DFT results

Formula  System  Method  Quadrupole coupling eQVzz/h of ²⁷Al [MHz]  Net spin on the atom (in its Voronoi cell) [electrons]
aluminium nitride  Si_Al-B_Al complex, charge 0, spin 1/2, about C1 symmetry, nucleus: Al with 4 N at 1.88 to 1.95 Å, 3.21 Å from the atom with the most spin  r²SCAN on HSE06 geometries  -4.15  0.023
α-aluminium oxide  Ge_Al-Cl_O complex, charge -1, spin 1/2, about C1 symmetry, nucleus: Al with 5 O at 1.80 to 1.99 Å and 1 Cl at 2.12 Å, 4.4 Å from the atom with the most spin  DD-PBE0 on HSE06 geometries  -4.88  0.007